Calculated properties

Mn substituting for Si at the symmetric Σ3 [1-10] tilt grain boundary with (112) boundary plane in fluorite CoSi2, most stable site, one solute atom per 1.04 nm²
functional: DFT (r2SCAN)
shortest Mn-Si distance from the solute: 2.40 Å
shortest Mn-Co distance from the solute: 2.41 Å
atoms-in-molecules (AIM) charge of the Mn solute atom: 0.66 e
Hirshfeld-partitioned magnetic moment of solute Mn: 3.24 μB
Voronoi cell volume of the Mn solute: 13.4 Å³